Simulation summary

Crystal  Space group  Case  Theory  Remark  Result  expt.
Zr₄CN  I4₁md, no. 109  -  r²SCAN  -  V/N 16.7 Å³/atom  -
pyrite-type magnesium ditelluride  Pa3̄, no. 205  -  G₀W₀@r²SCAN  -  electron energy at the onset of rapid impact ionization from G0W0 5.52 eV; calculated G0W0 quasiparticle gap used in the ionisation rate calculation 2.25 eV; G0W0 onset energy for rapid impact ionization by hot holes 3.9 eV; hot-electron lifetime 15 eV above the conduction band edge (G0W0) 0.54 fs  -
ilmenite-type cadmium titanate  -  -  Meep, on r²SCAN with the gap of HSE06  -  flat-lens zone efficiency at λ = 633 nm 40 %  -
Rb₂HgSnS₄  C2, no. 5  -  r²SCAN+rVV10  -  shear modulus G 11 GPa; Young's modulus of elasticity 29 GPa  -
CuMn2Te4  Fd-3m  -  r²SCAN  -  largest atomic magnetic moment 3.95 μ_B; μ_0M_s 0.46 T; magnitude of the spin polarization at the Fermi level 75 %; magnetic energy difference ΔE = E_other − EFM (lowest-energy other order) 65 meV per magnetic atom  -
In₅As₃S₃  Pmm2, no. 25  -  r²SCAN  -  heat of formation -0.52 eV per atom  -
Tl2ZnSnTe4  I-42m  -  AMSET (on r²SCAN's bands)  -  μe in the photodiode 99.8 cm²/Vs; photodiode hole mobility μh 28.0 cm²/Vs  -
stannite Cu₂ZnSiTe₄  I4̄2m, no. 121  -  r²SCANh  -  calculated Eg 1.06 eV  band gap = 1.47 eV (stannite, 300 K, direct)
BaAl₂O₄ (barium aluminate)  P6₃, no. 173  (101̄0) facet  r²SCAN  -  γ_surf 1.49 J m⁻²  -
CsSrSiO3(OH)  P21  -  r²SCANh  -  V/N 16.3 Å³/atom  -
Sr₂Pb₃O₈  P6₃mc, no. 186  -  HSE  -  calculated Eg 2.25 eV  -
Cu₂SiTe₃  Cc, no. 9  -  HSEsol  -  V/N 25.4 Å³/atom  -
Lu₂IrGe₂  C2/m, no. 12  -  r²SCAN  -  absolute ratio of negative- to positive-Grüneisen mode contributions to thermal expansion at 300 K, calculated with r²SCAN 0.00 %; r2SCAN full-QHA average linear CTE at 300 K 10.2 ppm/K; thermal pressure slope ΔPth/ΔT from 300 to 1000 K (r2SCAN) 3.35 MPa/K  -
PrPtSn  P6̄2m, no. 189  -  r²SCAN  4f moments left out  net spin moment 0.00 μ_B/atom  -
Ti₂ZnN  Cmcm, no. 63  -  r²SCAN with the coupling to phonons  -  Sommerfeld constant from r2SCAN with any spin-orbit coupling correction included 6.62 mJ/(mol K²)  -
La₅SbTe₄  I4/mmm, no. 139  -  Eliashberg theory (on r²SCAN's linear response, with PBEsol's spin-orbit correction)  -  Sommerfeld constant from r2SCAN with any spin-orbit coupling correction included 18.94 mJ/(mol K²); anisotropic Eliashberg Tc (r2SCAN, with any spin-orbit correction) 0.0 K; λe-ph 0.36; superconducting transition temperature from isotropic Eliashberg theory 0.0 K; λ⟨ω²⟩ (r2SCAN, with any SOC correction) 43 meV²; ω_log (r2SCAN, with any SOC correction) 9.6 meV  -
Sb3Se4  C2/m  -  r²SCAN+rVV10  -  heat of formation -0.18 eV per atom  -
BaAlGeF  P4/nmm, no. 129  -  r²SCAN+rVV10  -  shear modulus G 32 GPa; Young's modulus of elasticity 81 GPa  -
sulvanite copper niobium sulfide  P4̄3m, no. 215  -  r²SCAN  -  net spin moment 0.00 μ_B/atom  -
GdSnTe  P4/nmm, no. 129  -  Boltzmann equation in r²SCAN+rVV10  -  r2SCAN BTE coherent share of κ_lat at 300 K 3.00 %; mean relative phonon linewidth at 300 K (BTE, r2SCAN) 1.20 %  -
Cs2ReCl6  Fm-3m  -  r²SCAN  -  TDDFT absorption depth at 30.4 nm 131.1 nm; TDDFT absorption depth at 58.4 nm 8.7 nm; TDDFT reflectance at 30.4 nm 0.37 %; TDDFT reflectance at 58.4 nm 14.0 %; α⁻¹(30.4 nm)/α⁻¹(58.4 nm) 15.1  -
CdSe (cadmium selenide)  P3₂21, no. 154  temperature: 600, bands: hse06, doping: 21  Boltzmann transport at a constant relaxation time (r²SCAN's bands fitted to HSE06's, with spin-orbit coupling)  -  p-type power factor maximised over carrier concentration at 600 K for a 10 fs scattering time 24.1 μW/(cm K²); p-type PF_max (best axis, 600 K, τ = 10 fs) 46.1 μW/(cm K²); ratio of the maximum p-type power factor along the best axis to the worst-axis power factor at the same carrier concentration and 600 K 3.4  -
Cu₄TiTe₄(101) slab  I4̄2m, no. 121  -  r²SCAN  -  VBM depth below vacuum 4.79 eV  -
ThSbTe  P4/nmm, no. 129  -  r²SCAN  -  net spin moment 0.00 μ_B/atom  -